According to HSE06 ΔSCF on r2SCAN+rVV10 geometries, a surface Zr atom (bonded to 5 O, and to O of the adsorbate; 1.2 Å below the adsorbate-free surface's top heavy atom) beside intact adsorbed CF3COOH on hydroxylated monoclinic ZrO2(-111), with 4.5 bridging OH per nm² (coverage 0.75 per nm²) (remark: its lab check passed, but had no case like this; at best metastable, as a reacted form is lower; a bond of the surface opens; less sure for a transition metal in a compound) has a binding energy offset of the zirconium 3d5/2 photoemission peak from the substrate's own peak of 0.36 eV.